DFT results

interphase-boundary diffusion of H along coincidence-matched Cu(111)/Al-terminated α-Al2O3(0001), commensurate 13:4 interface supercell, rotated 13.9°, Al2O3 strained -4.2%/-4.2% / GGA-PBEsol (remark: the same calculation in r2SCAN missed its lab check; an idealized interface; the cell's two interfaces act on each other across the thin layer) / H interstitial migration barrier along [-101]: 0.20 eV / H interstitial migration barrier along [1-21]: 0.20 eV